Simulation summary

Compound; Symmetry; System; Method; Remark; Energy of cleavage [J m⁻²]
monoclinic MoReS₃Se; Pm, monoclinic; atomically thin sheet, layer count 1; PBE+D3(BJ); -; 0.65
4Hb-TaSe2; P63/mmc; sheet, 1 layer; rev-vdW-DF2; doubtful: differences from other cells or methods may come from unequal k-meshes, smearings or other settings; 0.48